| Crystal | Symmetry | Case | Method | Remark | Result | measured |
|---|---|---|---|---|---|---|
| Ag2 Cd1 Ga2 S8 Zn3 | #1 | [010] axis strained by +3%, remaining dimensions unchanged | vdW-DF-cx | - | calculated minimum direct band gap 1.518 eV | - |
| scheelite SrWO4 | I41/a | -2.4% biaxial strain in the (110) plane | LMBJ | - | calculated minimum direct band gap 5.576 eV | - |
| L10 TiAl | - | - | r2SCAN | - | lattice constant a 2.812 angstrom; unit-cell parameter c 4.062 angstrom; calculated density 3.870 g/cm3; mean nearest-neighbour (NN) spacing 2.812 angstrom; shortest center-to-vertex distance in the Ti coordination polyhedron 2.812 angstrom; largest Ti–ligand distance in the first coordination shell 2.842 angstrom | TiAl (tetragonal P4/mmm): a = 2.831, c = 4.067 Å (phase in multiphase Ta-doped Ti-Al alloy, XRD Rietveld refinement); TiAl (γ, L1_0, P4/mmm): density = 3.837 g/cm³ |
| RbScGaF7 | Amm2 | +2.4% uniaxial strain along [001] | WC | - | calculated bandgap energy 4.6 eV | - |
| Mg4Zn3O7 | R3m | - | BLYP | - | calculated bandgap energy 2.2 eV | - |
| tetragonal perovskite SrZrO3 | - | at 3 GPa | PBEsol | - | calculated minimum direct band gap 3.781 eV | - |
| Al2 B2 N1 P3 | #156 | -0.5% strain applied along the [11-20] axis | PET-OMat-S (machine-learned potential) | - | cell volume per atom 14 Å^3/atom | - |
| FeB-type HfSi | - | - | LDA | doubtful: it includes the strain energy of another functional's geometry | heat of formation -0.9 eV/atom | formation enthalpy = -142 kJ/mol (298 K) |
| F6 Mn1 Ti1 | #148 | - | PBEsol | - | calculated bandgap energy 1.2 eV | - |
| Br4 Np1 | #141 | - | HSE06 | - | magnetization M 0.6 μB per atom | - |
| Ce1 Ga1 O3 | #167 | - | HSE06 | - | magnetization M 0.2 μB per atom | - |
| Cd4 Mn1 Se4 Te1 | #82 | - | TM | doubtful: it includes the strain energy of another functional's geometry | heat of formation -0.4 eV/atom | - |
| Al1 Ge2 Ni7 | #139 | - | LDA | - | calculated bandgap energy 0.0 eV | - |
| C15H15N3O2 | #2 | - | r2SCAN+D3(BJ) | - | harmonic mean of the directional hole effective masses 2.865 m_0 | - |
| Hf1 Mo3 S6 Te2 | #156 | - | LAK | - | density of states N(E) averaged over approximately EF ± 0.4 eV 0.178 states/eV per atom | - |
| Nb5 Ru1 | #123 | (001) in-plane biaxial strain of +2% | r2SCAN | - | lattice strain Δd/d0 of the (001) planes -1.676 % | - |
| 4H-ZnS | - | +5.4% shear deformation between [0001] and [1-100] | vdW-DF2 | - | harmonic mean of the directional hole effective masses 0.385 m_0; strain energy 5.056 meV/atom; shearing stress (τ) 1.378 GPa | unstrained ZnS (phase not stated): hole mass = 0.59 m_e |
| RuB | P-6m2 | -1.6% uniaxial strain along [11-20] | AM05 | - | density of states N(E) averaged over approximately EF ± 0.2 eV 0.273 states/eV per atom; average electron speed at the Fermi level 6.654 10⁵ m/s | - |
| Cu6 O7 Si2 | #13 | - | r2SCAN | - | heat of formation -1.4 eV/atom | - |
| Co2 Hf1 Ni1 Si5 | #156 | - | GFN1-xTB (tight binding) | - | cell volume per atom 15 Å^3/atom | - |
| Cu1 O1 Sb1 Th1 | #129 | - | sX-LDA | - | calculated bandgap energy 0.0 eV | - |
| Fe1 N1 Ti2 | #166 | - | MACE-MPA-0 (machine-learned potential) | doubtful: it relaxed to a cell whose proportions differ from the given one's by over 8% | cell volume per atom 12 Å^3/atom | - |
| Cr6IrRh | Pm-3 | - | SCAN | - | density of states N(E) averaged over approximately EF ± 0.2 eV 1.344 states/eV per atom | - |
| Bi2 Fe1 O6 Ru1 | #123 | - | LDA+SOC | - | magnetization M 0.5 μB per atom | - |